HSE gives a sheet of BiSbTe3 a calculated electronic band gap of 1.1 eV.